{"compound": "potassium interstitial in amorphous Ta50Si20N30", "system": "largest interstitial voids as initial sites, relaxed, arithmetic mean over sites", "method": "DFT (r2SCAN)", "remark": "a learned potential made the glass", "q_Bader(K) at the lowest-barrier saddle point [e]": 0.60, "Bader volume of K at the saddle point of the lowest-barrier hop [Å^3]": 14.6, "μ(K) at the saddle point, lowest-barrier hop [Bohr magnetons]": 0, "minimum K–neighbour separation at the saddle point of the most facile hop [Å]": 2.55}